Relaxed structures from a DFT study of these cases:
- tetrakis(dimethylamido)hafnium adsorbed on a full inhibitor layer of aniline (bound by aniline → C6H6N* + ½ H2; 2.7 per nm²) on bare W(110)
- the reaction [C6H5N]H* + Hf(NMe2)4 → [C6H5N]Hf(NMe2)3* + HNMe2 (Hf(NMe2)4 = tetrakis(dimethylamido)hafnium) at a full inhibitor layer of aniline (bound by aniline → C6H6N* + ½ H2; 2.7 per nm²) on bare W(110)
- the reaction Hf(NMe2)4 → C8H23HfN4* + H* (by C-H scission; Hf(NMe2)4 = tetrakis(dimethylamido)hafnium) at a full inhibitor layer of aniline (bound by aniline → C6H6N* + ½ H2; 2.7 per nm²) on bare W(110)
- the reaction Hf(NMe2)4 → Hf(NMe2)3* + NMe2* (Hf(NMe2)4 = tetrakis(dimethylamido)hafnium) at a full inhibitor layer of aniline (bound by aniline → C6H6N* + ½ H2; 2.7 per nm²) on bare W(110)
- tetrakis(dimethylamido)hafnium adsorbed on a full inhibitor layer of aniline (bound by aniline → C6H6N* + ½ H2; 2.7 per nm²), less one molecule per cell, on bare W(110)
- the reaction [C6H5N]H* + Hf(NMe2)4 → [C6H5N]Hf(NMe2)3* + HNMe2 (Hf(NMe2)4 = tetrakis(dimethylamido)hafnium) at a full inhibitor layer of aniline (bound by aniline → C6H6N* + ½ H2; 2.7 per nm²), less one molecule per cell, on bare W(110)
- the reaction Hf(NMe2)4 → C8H23HfN4* + H* (by C-H scission; Hf(NMe2)4 = tetrakis(dimethylamido)hafnium) at a full inhibitor layer of aniline (bound by aniline → C6H6N* + ½ H2; 2.7 per nm²), less one molecule per cell, on bare W(110)
- the reaction Hf(NMe2)4 → Hf(NMe2)3* + NMe2* (Hf(NMe2)4 = tetrakis(dimethylamido)hafnium) at a full inhibitor layer of aniline (bound by aniline → C6H6N* + ½ H2; 2.7 per nm²), less one molecule per cell, on bare W(110)

They can include metastable forms and reference structures, such as a clean host or a free molecule. Learned potentials proposed many of the starting structures, and made any amorphous part.

A slab (C32H48HfN8W84), relaxed in r2SCAN+rVV10 with the first 42 atoms held:
173
Lattice="12.9382 0 0 -5.9863 11.47 0 0 0 30" pbc="T T F"
W 3.862 0.273 6
W 11.586 0.819 6
W 6.373 1.365 6
W 1.159 1.912 6
W 8.883 2.458 6
W 3.669 3.004 6
W -1.545 3.55 6
W 6.179 4.096 6
W 0.965 4.643 6
W 8.69 5.189 6
W 3.476 5.735 6
W -1.738 6.281 6
W 5.986 6.827 6
W 0.772 7.374 6
W 8.497 7.92 6
W 3.283 8.466 6
W -1.931 9.012 6
W 5.793 9.558 6
W 0.579 10.104 6
W -4.635 10.651 6
W 3.09 11.197 6
W 0 0 8.235
W 7.724 0.546 8.235
W 2.51 1.092 8.235
W 10.235 1.639 8.235
W 5.021 2.185 8.235
W -0.193 2.731 8.235
W 7.531 3.277 8.235
W 2.317 3.823 8.235
W 10.042 4.37 8.235
W 4.828 4.916 8.235
W -0.386 5.462 8.235
W 7.338 6.008 8.235
W 2.124 6.554 8.235
W -3.09 7.101 8.235
W 4.635 7.647 8.235
W -0.579 8.193 8.235
W 7.145 8.739 8.235
W 1.931 9.285 8.235
W -3.283 9.832 8.235
W 4.441 10.378 8.235
W -0.772 10.924 8.235
W 3.871 0.273 10.443
W 0.76 7.403 10.434
W 3.288 8.452 10.444
W 0.591 10.108 10.431
W 3.113 11.171 10.42
W 11.591 0.841 10.458
W 6.352 1.363 10.466
W 1.154 1.915 10.526
W 8.888 2.463 10.481
W 3.637 3.013 10.479
W -1.55 3.553 10.453
W 6.199 4.076 10.461
W 0.963 4.647 10.494
W 8.696 5.184 10.481
W 3.461 5.744 10.485
W -1.754 6.291 10.481
W 5.996 6.819 10.461
W 8.494 7.919 10.495
W -1.934 9.021 10.485
W 5.808 9.553 10.516
W -4.628 10.652 10.505
W 7.853 0.532 12.593
W 10.259 1.713 12.603
W 4.845 4.867 12.631
W -0.386 5.516 12.559
W -0.606 8.246 12.629
W -3.284 9.799 12.644
W 4.406 10.415 12.578
W 2.627 1.066 12.695
W 5.029 2.16 12.654
W -0.177 2.771 12.687
W 7.51 3.277 12.717
W 9.989 4.365 12.676
W 7.302 5.992 12.655
W 2.07 6.566 12.658
W -3.032 7.107 12.73
W 4.624 7.632 12.714
W 7.099 8.731 12.706
W 1.925 9.242 12.674
W -0.691 10.935 12.701
W 12.786 0.011 12.817
W 2.28 3.901 12.855
N 6.277 2.139 14.366
N 2.687 5.564 14.409
C 6.61 0.735 14.547
N 1.002 3.128 14.467
N 9.942 5.696 14.475
C 4.06 5.991 14.58
C -5.112 10.384 14.612
C -3.758 11.048 14.582
C 1.003 1.727 14.694
C 0.078 9.794 14.721
C 2.454 10.525 14.691
C 8.026 0.462 14.756
C 2.277 1.039 14.811
C 5.014 4.924 14.817
C 5.812 7.709 14.824
C 1.505 9.447 14.847
C -0.393 11.179 14.835
C 6.427 5.288 14.862
H 9.028 5.475 14.855
C 6.843 6.659 14.882
C 4.403 7.371 14.878
C -0.24 1.079 14.997
H -0.602 6.856 14.992
H 7.868 9.356 14.979
H 3.475 10.336 15.044
C 6.654 11.137 15.045
H -0.613 9.051 15.131
H -2.979 10.503 15.127
H 6.04 2.625 15.232
H 0.596 3.683 15.217
H 8.628 1.18 15.305
H 11.851 1.684 15.306
H 7.096 4.566 15.325
H 2.158 5.478 15.274
H 6.056 8.637 15.328
H 4.657 4.061 15.37
H 7.752 6.903 15.425
H 3.701 8.012 15.397
H 3 1.449 15.509
C -2.056 5.351 15.47
H 1.761 8.601 15.479
H 5.813 10.638 15.507
H -1.233 11.42 15.483
C -0.829 6.005 15.628
H 9.626 3.791 16.249
H -2.885 8.392 16.205
C 10.572 4.311 16.367
C 0.054 5.626 16.64
H 4.366 2.578 16.831
H 0.965 6.199 16.787
H 6.333 1.062 17.124
H 1.621 0.058 17.199
H -0.506 8.541 17.198
H -4.217 8.961 17.235
C -3.233 8.483 17.251
C -1.479 3.931 17.36
C -0.253 4.584 17.505
H -3.362 7.454 17.625
H 0.585 1.323 17.856
C 4.121 2.386 17.891
H 7.01 11.097 17.9
C 0.929 0.289 18.023
H 3.038 2.484 17.999
H 11.195 3.121 18.031
N -2.317 9.237 18.075
C 6 0.937 18.166
C -1.02 8.596 18.169
N 4.565 1.079 18.309
H 0.432 4.301 18.295
H 4.598 3.191 18.472
H 0.346 11.414 18.488
H -1.104 7.567 18.55
H 6.541 1.675 18.779
H -0.364 9.144 18.856
Hf -2.497 10.998 19.108
N 1.572 0.119 19.307
C 0.694 0.409 20.415
H 0.328 1.447 20.377
H 6.762 11.225 20.413
N -1.696 10.684 20.948
H -2.192 8.642 20.978
H 4.982 1.176 21.22
H 1.219 0.269 21.36
C -1.678 9.386 21.592
C 4.982 0.213 21.735
H -0.65 9.03 21.762
H 0.043 11.399 21.921
H -2.177 9.414 22.572
H 4.507 0.354 22.718

A slab (C32H48HfN8W84), relaxed in r2SCAN+rVV10 with the first 42 atoms held:
173
Lattice="12.9382 0 0 -5.9863 11.47 0 0 0 30" pbc="T T F"
W 3.862 0.273 6
W 11.586 0.819 6
W 6.373 1.365 6
W 1.159 1.912 6
W 8.883 2.458 6
W 3.669 3.004 6
W -1.545 3.55 6
W 6.179 4.096 6
W 0.965 4.643 6
W 8.69 5.189 6
W 3.476 5.735 6
W -1.738 6.281 6
W 5.986 6.827 6
W 0.772 7.374 6
W 8.497 7.92 6
W 3.283 8.466 6
W -1.931 9.012 6
W 5.793 9.558 6
W 0.579 10.104 6
W -4.635 10.651 6
W 3.09 11.197 6
W 0 0 8.235
W 7.724 0.546 8.235
W 2.51 1.092 8.235
W 10.235 1.639 8.235
W 5.021 2.185 8.235
W -0.193 2.731 8.235
W 7.531 3.277 8.235
W 2.317 3.823 8.235
W 10.042 4.37 8.235
W 4.828 4.916 8.235
W -0.386 5.462 8.235
W 7.338 6.008 8.235
W 2.124 6.554 8.235
W -3.09 7.101 8.235
W 4.635 7.647 8.235
W -0.579 8.193 8.235
W 7.145 8.739 8.235
W 1.931 9.285 8.235
W -3.283 9.832 8.235
W 4.441 10.378 8.235
W -0.772 10.924 8.235
W 3.87 0.273 10.443
W 0.761 7.403 10.433
W 3.288 8.451 10.444
W 0.591 10.108 10.43
W 3.113 11.17 10.42
W 11.59 0.841 10.457
W 6.351 1.363 10.465
W 1.154 1.916 10.527
W 8.888 2.463 10.481
W 3.637 3.013 10.48
W -1.55 3.553 10.453
W 6.2 4.076 10.461
W 0.964 4.646 10.496
W 8.696 5.185 10.481
W 3.461 5.743 10.487
W -1.754 6.29 10.479
W 5.996 6.818 10.463
W 8.493 7.918 10.495
W -1.935 9.022 10.485
W 5.808 9.552 10.515
W -4.628 10.652 10.504
W 7.852 0.531 12.591
W 10.258 1.713 12.602
W 4.847 4.866 12.636
W -0.386 5.515 12.557
W -0.605 8.245 12.626
W -3.284 9.799 12.643
W 4.406 10.413 12.578
W 2.627 1.066 12.7
W 5.027 2.159 12.653
W -0.177 2.77 12.691
W 7.512 3.276 12.714
W 9.991 4.366 12.677
W 7.301 5.993 12.659
W 2.071 6.566 12.658
W -3.033 7.107 12.727
W 4.624 7.629 12.716
W 7.1 8.731 12.703
W 1.926 9.242 12.674
W -0.691 10.935 12.699
W 12.785 0.013 12.807
W 2.278 3.901 12.863
N 6.285 2.138 14.358
N 2.677 5.563 14.414
N 0.998 3.131 14.475
N 9.956 5.698 14.47
C 6.614 0.733 14.55
C 4.051 5.984 14.586
C -5.128 10.384 14.603
C -3.773 11.045 14.583
C 0.995 1.73 14.702
C 0.089 9.789 14.704
C 2.462 10.525 14.687
C 8.031 0.461 14.755
C 2.265 1.034 14.818
C 5.001 4.913 14.824
C 5.81 7.698 14.828
C 1.515 9.443 14.842
C -0.388 11.174 14.831
C 6.416 5.275 14.859
H 9.048 5.471 14.863
C 6.839 6.645 14.883
C 4.401 7.363 14.881
C -0.253 1.083 14.99
H -0.654 6.964 14.994
H 7.848 9.356 14.974
H 3.483 10.336 15.039
C 6.634 11.14 15.026
H -0.603 9.047 15.111
H -2.997 10.499 15.129
H 6.062 2.636 15.219
H 0.589 3.686 15.225
H 8.636 1.179 15.301
H 11.838 1.689 15.295
H 7.088 4.55 15.314
H 2.141 5.495 15.277
H 6.056 8.624 15.335
H 4.645 4.053 15.383
H 7.747 6.882 15.432
H 3.7 8.009 15.396
H 2.986 1.431 15.526
C -2.025 5.386 15.462
H 1.769 8.6 15.478
H 5.792 10.642 15.487
H -1.234 11.4 15.473
C -0.836 6.104 15.629
H 9.741 3.756 16.227
H -2.616 8.466 16.178
C 10.655 4.329 16.354
C 0.058 5.78 16.65
H 4.825 2.069 16.724
H 0.938 6.399 16.795
H 2.55 2.921 17.133
C -2.983 8.54 17.217
H -4.036 8.835 17.171
H -0.299 9.042 17.218
H -4.862 11.255 17.286
C -1.387 4.005 17.36
C -0.204 4.73 17.519
H -2.937 7.521 17.634
H 5.532 0.895 17.84
C 4.865 1.762 17.783
H 6.793 10.179 17.852
H -1.615 3.187 18.035
N -2.224 9.48 18.013
H 12.645 0.469 18.075
C -5.579 11.089 18.106
C 2.651 2.575 18.176
C -0.844 9.06 18.172
N 3.549 1.448 18.291
H 5.333 2.589 18.34
H 0.484 4.493 18.321
H 1.653 2.308 18.532
H -0.779 8.049 18.604
H 3.001 3.438 18.765
H -0.308 9.742 18.841
Hf -2.901 11.091 19.09
N -4.896 10.982 19.376
H 6.547 9.881 20.382
C 7.148 10.796 20.491
H 12.43 0.166 20.589
N -1.953 11.021 20.88
H -2.399 8.965 20.972
H 4.678 1.532 21.068
H -5.223 10.722 21.42
C -1.875 9.736 21.549
C 4.741 0.583 21.603
H 5.806 0.332 21.73
H -0.834 9.402 21.672
H -2.33 9.769 22.549
H 4.324 0.731 22.61

A slab (C32H48HfN8W84), relaxed in r2SCAN+rVV10 with the first 42 atoms held:
173
Lattice="12.9382 0 0 -5.9863 11.47 0 0 0 30" pbc="T T F"
W 3.862 0.273 6
W 11.586 0.819 6
W 6.373 1.365 6
W 1.159 1.912 6
W 8.883 2.458 6
W 3.669 3.004 6
W -1.545 3.55 6
W 6.179 4.096 6
W 0.965 4.643 6
W 8.69 5.189 6
W 3.476 5.735 6
W -1.738 6.281 6
W 5.986 6.827 6
W 0.772 7.374 6
W 8.497 7.92 6
W 3.283 8.466 6
W -1.931 9.012 6
W 5.793 9.558 6
W 0.579 10.104 6
W -4.635 10.651 6
W 3.09 11.197 6
W 0 0 8.235
W 7.724 0.546 8.235
W 2.51 1.092 8.235
W 10.235 1.639 8.235
W 5.021 2.185 8.235
W -0.193 2.731 8.235
W 7.531 3.277 8.235
W 2.317 3.823 8.235
W 10.042 4.37 8.235
W 4.828 4.916 8.235
W -0.386 5.462 8.235
W 7.338 6.008 8.235
W 2.124 6.554 8.235
W -3.09 7.101 8.235
W 4.635 7.647 8.235
W -0.579 8.193 8.235
W 7.145 8.739 8.235
W 1.931 9.285 8.235
W -3.283 9.832 8.235
W 4.441 10.378 8.235
W -0.772 10.924 8.235
W 11.595 0.838 10.445
W -1.554 3.562 10.421
W 3.283 8.446 10.438
W 3.112 11.166 10.416
W 3.876 0.268 10.452
W 6.364 1.38 10.475
W 1.164 1.929 10.494
W 8.89 2.47 10.482
W 3.651 3.016 10.492
W 6.207 4.084 10.471
W 0.967 4.645 10.493
W 8.682 5.177 10.489
W 3.463 5.741 10.482
W -1.753 6.286 10.473
W 5.996 6.828 10.479
W 0.757 7.391 10.451
W 8.484 7.921 10.487
W -1.917 9.021 10.487
W 5.801 9.545 10.505
W 0.577 10.093 10.454
W -4.623 10.651 10.48
W 7.86 0.535 12.577
W 10.29 1.668 12.566
W 4.826 4.85 12.627
W -0.453 5.448 12.575
W 2.105 6.562 12.648
W -3.334 9.863 12.645
W 4.4 10.387 12.57
W 12.87 0.077 12.675
W 2.621 1.084 12.696
W 5.074 2.148 12.66
W -0.186 2.79 12.654
W 10.023 4.358 12.701
W 7.307 6.055 12.692
W -3.102 7.075 12.657
W 4.627 7.63 12.74
W 1.933 9.248 12.653
W -0.673 10.919 12.731
W 7.568 3.254 12.815
W -0.698 8.225 12.776
W 7.122 8.812 12.772
W 2.245 3.862 12.87
H 0.402 6.83 13.591
N 6.313 2.125 14.402
N 0.952 2.799 14.457
N 2.56 5.6 14.465
C 6.69 0.74 14.562
C 1.117 1.369 14.606
N 9.032 4.034 14.585
C 3.945 5.962 14.629
C 2.552 10.54 14.607
C 8.108 0.469 14.724
C 6.247 5.079 14.695
H -3.01 7.081 14.653
C -1.995 7.647 14.727
C -3.404 10.85 14.714
C 2.443 0.845 14.85
C 4.817 4.831 14.787
H 8.62 4.928 14.825
H -0.242 5.413 14.787
C 5.873 7.518 14.825
C 1.617 9.459 14.824
C 0.192 9.818 14.784
C -4.576 9.934 14.756
C -0.023 0.528 14.872
C 6.825 6.396 14.877
C 4.429 7.307 14.898
H 3.594 10.37 14.931
C 7.055 10.58 14.861
C -0.285 11.192 14.863
H 6.839 4.262 15.065
H -2.303 8.617 15.115
H 11.996 0.951 15.231
H 11.141 2.588 15.166
H 8.72 1.158 15.283
H 6.059 2.572 15.286
H 0.669 3.277 15.311
H 4.437 3.968 15.327
H 1.987 5.705 15.3
H -0.445 9.081 15.256
H 6.233 10.058 15.33
H -2.558 10.45 15.259
H 3.8 8.026 15.409
H 6.211 8.391 15.364
H 1.89 8.612 15.445
H -4.423 9.052 15.377
H 3.097 1.398 15.519
H -1.843 5.028 15.465
H -1.121 11.459 15.495
C -0.949 5.631 15.64
H 7.64 6.501 15.595
C 9.264 3.342 15.794
N -1.242 7.02 15.787
C 10.414 2.571 15.976
H -0.451 5.24 16.537
H 7.499 4.081 16.805
C 8.361 3.426 16.868
C 10.616 1.841 17.143
H 11.519 1.253 17.26
H 2.878 6.779 17.277
H 2.894 9.244 17.508
H 3.961 0.22 17.557
Hf -0.733 7.915 17.593
H -3.852 10.107 17.555
H -3.076 6.011 17.666
H 1.451 5.878 17.84
H -0.369 11.136 17.818
N -1.824 9.615 17.886
C 8.555 2.682 18.022
C 2.068 6.765 18.023
N 1.267 7.971 17.979
H -3.559 8.418 17.986
H 1.471 10.061 18.148
C -1.406 10.979 18.125
C 9.674 1.869 18.164
C 2.069 9.15 18.231
C -3.236 9.446 18.182
H -2.379 4.636 18.522
C -2.606 5.708 18.606
H 7.829 2.753 18.825
N -1.41 6.484 18.864
H 2.541 6.629 19.008
H 9.827 1.293 19.069
H 2.514 9.129 19.237
H -3.466 9.668 19.235
H -1.495 11.253 19.188
H 9.586 5.822 19.408
H -0.47 4.991 20.033
C -0.753 6.055 20.08
H 0.153 6.637 20.257
H -1.407 6.174 20.957

A slab (C32H48HfN8W84), relaxed in r2SCAN+rVV10 with the first 42 atoms held:
173
Lattice="12.9382 0 0 -5.9863 11.47 0 0 0 30" pbc="T T F"
W 3.862 0.273 6
W 11.586 0.819 6
W 6.373 1.365 6
W 1.159 1.912 6
W 8.883 2.458 6
W 3.669 3.004 6
W -1.545 3.55 6
W 6.179 4.096 6
W 0.965 4.643 6
W 8.69 5.189 6
W 3.476 5.735 6
W -1.738 6.281 6
W 5.986 6.827 6
W 0.772 7.374 6
W 8.497 7.92 6
W 3.283 8.466 6
W -1.931 9.012 6
W 5.793 9.558 6
W 0.579 10.104 6
W -4.635 10.651 6
W 3.09 11.197 6
W 0 0 8.235
W 7.724 0.546 8.235
W 2.51 1.092 8.235
W 10.235 1.639 8.235
W 5.021 2.185 8.235
W -0.193 2.731 8.235
W 7.531 3.277 8.235
W 2.317 3.823 8.235
W 10.042 4.37 8.235
W 4.828 4.916 8.235
W -0.386 5.462 8.235
W 7.338 6.008 8.235
W 2.124 6.554 8.235
W -3.09 7.101 8.235
W 4.635 7.647 8.235
W -0.579 8.193 8.235
W 7.145 8.739 8.235
W 1.931 9.285 8.235
W -3.283 9.832 8.235
W 4.441 10.378 8.235
W -0.772 10.924 8.235
W 11.595 0.838 10.445
W -1.555 3.562 10.421
W 3.283 8.446 10.438
W 3.112 11.166 10.416
W 3.877 0.267 10.452
W 6.364 1.38 10.475
W 1.164 1.929 10.495
W 8.89 2.47 10.482
W 3.651 3.015 10.493
W 6.207 4.084 10.471
W 0.967 4.645 10.494
W 8.681 5.177 10.489
W 3.462 5.741 10.482
W -1.753 6.286 10.474
W 5.996 6.828 10.479
W 0.757 7.391 10.451
W 8.485 7.921 10.487
W -1.916 9.02 10.488
W 5.801 9.545 10.504
W 0.577 10.093 10.454
W -4.623 10.651 10.48
W 7.86 0.535 12.576
W 10.289 1.668 12.566
W 4.826 4.85 12.626
W -0.454 5.449 12.576
W 2.104 6.563 12.648
W -3.333 9.864 12.645
W 4.4 10.387 12.569
W 12.869 0.077 12.675
W 2.624 1.079 12.701
W 5.074 2.147 12.66
W -0.188 2.79 12.654
W 10.022 4.358 12.702
W 7.308 6.055 12.693
W -3.103 7.075 12.657
W 4.628 7.629 12.739
W 1.934 9.247 12.655
W -0.671 10.919 12.731
W 7.567 3.254 12.817
W -0.697 8.225 12.776
W 7.124 8.814 12.773
W 2.243 3.863 12.869
H 0.4 6.828 13.593
N 6.313 2.124 14.402
N 0.947 2.803 14.457
N 2.56 5.604 14.465
C 6.692 0.74 14.561
C 1.111 1.373 14.606
N 9.028 4.027 14.584
C 3.946 5.964 14.628
C 2.557 10.541 14.605
C 8.112 0.47 14.721
C 6.246 5.074 14.696
H -3.018 7.095 14.65
C -1.999 7.657 14.726
C -3.405 10.858 14.707
C 2.439 0.853 14.85
C 4.815 4.83 14.786
H 8.617 4.921 14.827
H -0.251 5.42 14.798
C 5.88 7.514 14.822
C 1.622 9.46 14.826
C 0.197 9.817 14.788
C -4.574 9.937 14.754
C -0.027 0.529 14.872
C 6.828 6.388 14.878
C 4.435 7.308 14.896
H 3.6 10.372 14.928
C 7.056 10.581 14.86
C -0.281 11.191 14.864
H 6.837 4.256 15.064
H -2.305 8.629 15.111
H 11.99 0.95 15.229
H 11.16 2.618 15.174
H 8.723 1.157 15.284
H 6.058 2.57 15.286
H 0.661 3.281 15.31
H 4.432 3.965 15.323
H 1.988 5.706 15.301
H -0.437 9.078 15.259
H 6.235 10.057 15.329
H -2.558 10.461 15.251
H 3.809 8.031 15.405
H 6.222 8.387 15.358
H 1.897 8.615 15.45
H -4.418 9.06 15.382
H 3.089 1.403 15.526
H -1.864 5.044 15.451
H -1.119 11.458 15.494
C -0.968 5.638 15.643
H 7.642 6.491 15.598
C 9.265 3.334 15.793
N -1.253 7.029 15.791
C 10.429 2.585 15.98
H -0.487 5.238 16.545
H 7.479 4.034 16.796
C 8.354 3.397 16.861
C 10.639 1.858 17.147
H 2.814 6.899 17.212
H 11.555 1.29 17.269
H 3.911 0.207 17.536
Hf -0.793 7.922 17.613
H 2.77 9.372 17.577
H -3.932 10.134 17.585
H 1.406 5.944 17.726
H -3.154 6.094 17.669
H -0.427 11.095 17.78
N -1.911 9.604 17.899
C 8.555 2.653 18.015
C 2.015 6.822 17.965
N 1.2 8.019 18.02
H -3.667 8.445 18.044
C -1.462 10.964 18.108
C 9.691 1.864 18.163
C -3.322 9.47 18.215
C 1.995 9.186 18.337
H 10.466 4.664 18.442
H 1.375 10.084 18.39
C -2.676 5.734 18.586
H 7.823 2.706 18.814
N -1.46 6.471 18.862
H 2.502 6.621 18.932
H 9.85 1.291 19.068
H -1.527 11.258 19.167
H 2.503 9.074 19.307
H -3.533 9.718 19.266
H 9.53 5.822 19.403
H -0.533 4.886 19.913
C -0.784 5.952 20.033
H 0.141 6.501 20.218
H -1.412 6.036 20.932

A slab (C32H48HfN8W84), relaxed in r2SCAN+rVV10 with the first 42 atoms held:
173
Lattice="12.9382 0 0 -5.9863 11.47 0 0 0 30" pbc="T T F"
W 3.862 0.273 6
W 11.586 0.819 6
W 6.373 1.365 6
W 1.159 1.912 6
W 8.883 2.458 6
W 3.669 3.004 6
W -1.545 3.55 6
W 6.179 4.096 6
W 0.965 4.643 6
W 8.69 5.189 6
W 3.476 5.735 6
W -1.738 6.281 6
W 5.986 6.827 6
W 0.772 7.374 6
W 8.497 7.92 6
W 3.283 8.466 6
W -1.931 9.012 6
W 5.793 9.558 6
W 0.579 10.104 6
W -4.635 10.651 6
W 3.09 11.197 6
W 0 0 8.235
W 7.724 0.546 8.235
W 2.51 1.092 8.235
W 10.235 1.639 8.235
W 5.021 2.185 8.235
W -0.193 2.731 8.235
W 7.531 3.277 8.235
W 2.317 3.823 8.235
W 10.042 4.37 8.235
W 4.828 4.916 8.235
W -0.386 5.462 8.235
W 7.338 6.008 8.235
W 2.124 6.554 8.235
W -3.09 7.101 8.235
W 4.635 7.647 8.235
W -0.579 8.193 8.235
W 7.145 8.739 8.235
W 1.931 9.285 8.235
W -3.283 9.832 8.235
W 4.441 10.378 8.235
W -0.772 10.924 8.235
W 11.605 0.835 10.446
W 0.77 7.402 10.433
W 3.276 8.459 10.442
W -1.928 9.018 10.443
W 0.59 10.116 10.438
W 3.877 0.284 10.454
W 6.373 1.368 10.483
W 1.162 1.912 10.53
W 8.88 2.476 10.495
W 3.664 3.001 10.524
W -1.562 3.556 10.456
W 6.2 4.077 10.451
W 0.97 4.637 10.489
W 8.693 5.186 10.506
W 3.458 5.738 10.48
W -1.756 6.269 10.459
W 5.978 6.813 10.463
W 8.476 7.92 10.46
W 5.793 9.558 10.505
W -4.631 10.656 10.483
W 3.103 11.182 10.451
W 10.285 1.68 12.536
W -0.402 5.492 12.544
W 4.86 4.825 12.628
W 2.084 6.549 12.634
W -3.054 7.158 12.63
W -0.591 8.185 12.584
W -3.279 9.784 12.591
W 4.404 10.396 12.593
W 7.762 0.553 12.713
W 2.621 1.038 12.727
W 5.126 2.142 12.739
W -0.172 2.78 12.669
W 7.66 3.275 12.745
W 7.258 6.044 12.678
W 4.599 7.656 12.714
W 7.075 8.743 12.66
W 1.918 9.285 12.71
W -0.747 10.894 12.669
W 12.81 0.036 12.822
W 2.25 3.876 12.87
W 10.01 4.459 12.876
H 9.945 1.407 14.433
N 2.51 5.581 14.435
N 1.012 2.944 14.452
N -2.908 6.063 14.465
C 0.112 9.476 14.538
C -5.144 10.226 14.54
C -3.777 10.856 14.546
C 1.037 1.519 14.622
N 9.037 3.422 14.633
C 3.886 5.964 14.593
C 6.099 0.483 14.736
C 6.198 5.111 14.673
C 2.313 0.837 14.839
C 4.773 4.841 14.761
H 9.097 6.148 14.849
C 6.739 6.461 14.846
H -0.448 8.57 14.842
H 7.82 9.163 14.819
C 1.55 9.392 14.839
C -0.633 10.718 14.816
C 2.253 10.664 14.763
C 7.549 0.491 14.866
H 4.402 1.521 14.919
C 4.332 7.304 14.91
C 5.746 7.557 14.856
C -0.189 0.888 15.037
N 5.413 1.732 15.004
H 6.779 4.282 15.049
H -0.559 4.944 14.989
C 9.935 2.359 15.051
H -3.046 10.244 15.079
H 3.278 10.671 15.143
C 6.666 10.965 15.064
H 10.925 2.779 15.227
H 1.922 5.732 15.25
H 0.724 3.452 15.286
H 4.403 3.975 15.305
H 11.958 1.495 15.432
H 3.661 8.018 15.367
H 6.056 8.462 15.364
H 7.969 1.28 15.479
C -2.013 6.423 15.491
H 1.887 8.619 15.523
H 5.802 10.467 15.487
H -1.498 10.689 15.47
H 7.523 6.596 15.597
H 2.884 1.147 15.714
C -0.79 5.771 15.67
C 8.802 4.07 15.936
H 8.218 4.976 15.907
H 9.619 1.893 16.003
H -3.318 7.944 16.263
H 9.752 4.301 16.434
C -2.375 7.423 16.405
H 8.258 3.368 16.58
C 0.036 6.097 16.742
H 0.95 5.536 16.917
H 0.947 10.54 16.948
H 2.916 3.704 16.973
Hf 5.521 2.069 17.167
H 1.655 2.492 17.203
H 4.507 5.093 17.317
H 6.039 5.929 17.523
C -1.534 7.766 17.454
C 2.585 2.896 17.632
C -0.321 7.105 17.632
N 3.589 1.854 17.741
H 2.199 0.27 17.83
C 5.403 5.132 17.936
N 6.101 3.86 17.957
C 0.984 10.789 18.005
H -1.831 8.551 18.141
N 6.411 0.629 18.254
H 2.031 10.728 18.337
C 3.044 0.683 18.403
H 7.943 4.752 18.488
H 0.327 7.356 18.463
H -2.183 11.374 18.494
H 2.336 3.331 18.61
H 0.423 10.018 18.554
C 7.258 3.962 18.831
H 7.825 3.029 18.857
H 5.105 5.434 18.951
H 2.672 0.923 19.41
C 6.305 0.901 19.68
H 5.813 1.862 19.868
H 6.964 4.211 19.861
H 5.711 0.125 20.185
H 7.292 0.934 20.162
